Simulation summary

| Compound | Space group | Case | Theory | Remark | Result |
|---|---|---|---|---|---|
| AgAlSe2 | P3m1 | -0.75% uniaxial strain along [1-100] | CHGNet 0.3.0 (machine-learned potential) | without LO-TO splitting | highest zone-center phonon frequency 277 cm⁻¹ |
| Hg4S2SeTe | I-4 | - | DFT-PBEsol | metallic, and in good metals electrons carry most of the heat; the lattice part leaves out scattering by electrons, so may be too high | lowest optical phonon at the zone centre (negative if imaginary) 20.41 cm⁻¹; mean lattice thermal conductivity at 300 K 0.705 W/(m K); lattice thermal conductivity across the c axis at 300 K 0.735 W/(m K); lattice thermal conductivity along the c axis at 300 K 0.644 W/(m K); mean lattice thermal conductivity at 300 K with a single isotope of each element 0.705 W/(m K) |
| ordered GaAs₀.₈₇₅Sb₀.₁₂₅ | P-4m2, No. 115 | - | TASK | - | calculated band gap 1.3 eV |
| TiMoCAs | P6₃mc, No. 186 | - | DFT-HSE06 | without LO-TO splitting | highest zone-center phonon frequency 647 cm⁻¹ |
| Sc6Bi2SbS3 | C2/m | +1.6% uniaxial strain along [010] | DFT-r2SCAN | - | lowest optical phonon at the zone centre (negative if imaginary) 74.73 cm⁻¹ |
| BaAg2HfSe3S | P1 | - | DD-RSH-CAM | - | calculated smallest direct gap 2.580 eV |
| BeZn₄Se₂Te₃ | Cm, No. 8 | - | DFT-PBEsol | without LO-TO splitting | highest zone-center phonon frequency 481 cm⁻¹ |
| K₆Hg₃O | C2/m, No. 12 | - | DFT-r2SCAN | - | density of states within about 0.2 eV of the Fermi level 0.540 states/eV per atom |
| KSe | Cmce, No. 64 | - | DFT (LDA) | doubtful: it relaxed to a cell whose proportions differ from the given one's by over 8% | calculated smallest direct gap 1.510 eV |
| CdZn₂In₂O₆ | R3m, No. 160 | +1.5% biaxial strain in the (11-20) plane | DFT-PBEsol | - | lowest optical phonon at the zone centre (negative if imaginary) 42.41 cm⁻¹ |
| Li₂TiF₆ | P-31m, No. 162 | - | PET-MAD-S 1.6+D3(BJ) (machine-learned potential) | - | bulk modulus 68 GPa |
| ordered MgAuAl₀.₂₅Ga₀.₇₅ | P-43m, No. 215 | - | DFT-r2SCAN | - | density 7.835 g/cm³; mean distance to the nearest neighbour 2.672 Å; lattice constant a 6.194 Å; mean distance from Ga to its 4 nearest neighbours 2.693 Å; mean distance from Al to its 4 nearest neighbours 2.651 Å |